Calculated properties

Na<sub>2</sub>InCl<sub>5</sub> (space group Cmcm, #63) by r2SCAN+rVV10 → mean Bader basin volume V<sub>Bader</sub> of Na 9.5 Å³, mean Bader basin volume V<sub>Bader</sub> of In 13.9 Å³, mean Bader basin volume V<sub>Bader</sub> of Cl 34.2 Å³
YMnGe (space group Pnma, #62) by r²SCAN → elastic constant C<sub>11</sub> 173 GPa, elastic constant C<sub>12</sub> 42.5 GPa, elastic constant C<sub>13</sub> 41.1 GPa, elastic constant C<sub>22</sub> 162 GPa, elastic constant C<sub>23</sub> 55.6 GPa, elastic constant C<sub>33</sub> 128 GPa
V<sub>12</sub>Au<sub>3</sub>Al (space group Pmmm, #47) by r²SCAN → magnetic moment 0.00 μB/atom
CaLaZn2Si2 (space group P-3m1) by r²SCAN → wavelength at the reflectance minimum 460 nm, reflectance R(λ<sub>dip</sub>) 40 %
ScIn<sub>2</sub>S<sub>4</sub> (space group Imma, #74) by HSE06 → calculated band gap E<sub>g</sub> 0.00 eV
Mg3Rh4Ge (space group P4/mmm) by r²SCAN → Rh-4d N(E<sub>F</sub>) per eV per Rh atom 0.40, Ge-4s N(E<sub>F</sub>) per eV per Ge atom 0.035, Ge-4p N(E<sub>F</sub>) per eV per Ge atom 0.21
NaCr(CO<sub>3</sub>)(SO<sub>4</sub>) (space group P2<sub>1</sub>, #4) by r2SCAN+U → E(VB) − E(VB−1) in the spin channel of the valence-band maximum 0.04 eV
KZnP<sub>3</sub>O<sub>9</sub> (space group R3, #146) by r²SCAN → average QTAIM charge of K 0.91 e, average QTAIM charge of Zn 1.49 e, average QTAIM charge of P 3.86 e, average QTAIM charge of O -1.55 e
CaAu<sub>7</sub>Ga<sub>2</sub>Sn<sub>2</sub> (space group Cmmm, #65) by r²SCAN → density of states at the Fermi level 0.29 per eV per atom
Er2V2O7 (space group Fd-3m) by r2SCAN+U (remark: 4f levels left out; 4f moments left out) → pressure coefficient of the band gap dE_g/dP -1.2 meV/GPa, calculated band gap volume deformation potential 0.26 eV, calculated direct-gap volume deformation potential a<sub>V</sub> -0.38 eV, volume scaling exponent of the magnetic moment 0.48, bulk modulus B 219 GPa
La<sub>5</sub>Mo<sub>2</sub>O<sub>12</sub> (space group P1, #1) by r2SCAN+U → average QTAIM charge of La 2.16 e, average QTAIM charge of Mo 2.45 e, average QTAIM charge of O -1.31 e
Ba<sub>3</sub>AuBi<sub>3</sub> (space group Imm2, #44) by r2SCAN+rVV10 → Re ε<sub>r</sub> at 633 nm wavelength 5.4, imaginary permittivity ε″ at 633 nm 16